Calculated properties

Task: estimate the GAM result for cubic V$_6$WSi (Pm$\bar{3}$).
Answer: volume 13.4 Å³ per atom

Q: What does revPBE0+SOC give for rhombohedral In$_2$Al$_5$As$_4$P$_3$ (R3m)?
A: The volume is 23.6 Å³ per atom.

Q: What does PET-OMAD-S+D3(BJ) (machine-learned potential) give for rhombohedral MgZn$_4$O$_5$ (R3m)?
A: The volume is 11.6 Å³ per atom.

Task: estimate the DFT (PBEsol) result for tetragonal TiRu$_4$Al$_3$ (P4/mmm).
Answer: volume 13.4 Å³ per atom